First-principles data

- KCoAu3C6N6 (P312): HSEsol (remark: doubtful: the run may have ended in a false, metastable or unconverged electronic or spin state) net spin moment 0.1 Bohr magnetons per atom
- Mn3NiAl4 (Pmmm): GGA-PBEsol net spin moment 0.6 Bohr magnetons per atom
- HfZrVS6 (Cm, no. 8), ferromagnetically ordered: HSE06+D3(BJ) net spin moment 0.1 Bohr magnetons per atom
- K3MnO4 (I-42m): HSE net spin moment 0.2 Bohr magnetons per atom
- CrPt6Sn (P4/mmm): MS1 net spin moment 0.4 Bohr magnetons per atom
- MnCoPd2Ni2 (P2/m): AM05 net spin moment 1.2 Bohr magnetons per atom
- Pt2NiZn (I4/mmm, no. 139), ferromagnetically ordered: LDA net spin moment 0.2 Bohr magnetons per atom
- Mn7Pd9 (I4/mmm, no. 139): GGA-PBEsol net spin moment 0.3 Bohr magnetons per atom
- CrMn2Pd (Fm-3m, no. 225): TASK net spin moment 3.1 Bohr magnetons per atom
- Mo2Re2S3Te5 (P3m1, no. 156), at p = 2 GPa: r²SCAN+rVV10 net spin moment 0.1 Bohr magnetons per atom
- Fe2TlTe3 (Cmcm, no. 63), parallel spin alignment: GGA-PBEsol net spin moment 0.6 Bohr magnetons per atom
- BaCeGe2 (Cmcm, no. 63): r²SCAN net spin moment 0.4 Bohr magnetons per atom